formula; space group; system; functional; result
cinnabar-type cadmium telluride; -; -; r²SCAN; theoretical Kane energy parameter of the lowest vertical band-to-band transition 4.38 eV
tetragonal AlTa4TiGe2; I4/mcm, tetragonal; -; r²SCAN; ΔE_f -0.5 eV atom⁻¹
claudetite (arsenic(III) oxide); -; -; DD-RSH-CAM with spin-orbit coupling; theoretical DD-RSH-CAM direct–fundamental gap difference E_g,dir − E_g 0.26 eV
rhombohedral germanium phosphide; R3m, rhombohedral; -; HSE06 with spin-orbit coupling where it matters, averaged at 300 K, over all directions; HSE06 mean hole effective mass m_h* 0.33 m_e
orthorhombic Cd5Nb3Zr2; Amm2, orthorhombic; -; r²SCAN; magnetization M 0.0 Bohr magnetons per atom
monoclinic Na3Se4; C2, monoclinic; -; r2SCAN+rVV10; ΔE_f -0.8 eV atom⁻¹
K10Zn4Ge4S17; I-4m2; -; HSE; atomic volume 27 Å³ per atom
PdS2Cl6; P-1; -; rev-vdW-DF2; "theoretical density 2.80 g/cc; decomposition energy (negative if stable) 2 meV per atom"
tetragonal Bi2CaSr6F10; I4/mmm, tetragonal; -; r2SCAN, for the best-conducting or the mean polarisation; lowest plasmon energy for the most conductive or the average polarisation 2.32 eV
VO2; I4/m; -; r2SCAN+U; "largest atomic magnetic moment 0.80 μB; volume magnetization μ_0M 0.32 T; FM stabilisation energy against the most favourable competing order 8 meV per magnetic atom"
tetragonal vanadium(V) oxide; P4, tetragonal; (100) face; r2SCAN+rVV10; γ_surf 0.9 J m⁻²
trigonal Ge2Te3; P-31m, trigonal; -; r²SCAN; ΔE_f 0.0 eV atom⁻¹
trigonal Ta6BeMg2O11; P3m1, trigonal; temperature: 300; HSE; "κ_L along the highest-κ_L direction (BTE, HSE06, 300 K) 6.11 W m-1 K-1; Tr(κ_L)/3 of the isotope-pure crystal at 300 K from the phonon Boltzmann equation with HSE06 5.70 W m-1 K-1; fraction of the scattering of heat-carrying phonons arising from four-phonon (4ph) processes in an HSE06 Boltzmann transport calculation at 300 K 3.4 %; Λ_50 at 300 K (phonon BTE, HSE06) 43.0 nm; κ_ph(300 K) along a from HSE06 Boltzmann transport calculations 6.11 W m-1 K-1; κ_ph,b (300 K, HSE06 BTE) 6.11 W m-1 K-1"
Cd4SeS3; I-42m; -; AMSET (on r2SCAN's bands); "electron mobility in the photodiode 323.0 cm²/Vs; photodiode hole mobility μ_h 18.7 cm²/Vs"
rhombohedral BeTb6I12; R-3, rhombohedral; -; r²SCAN; "theoretical density 5.53 g/cc; decomposition energy (negative if stable) 25 meV per atom"
tetragonal SrNa3O; P4/nmm, tetragonal; -; r²SCAN; magnetization M 0.0 Bohr magnetons per atom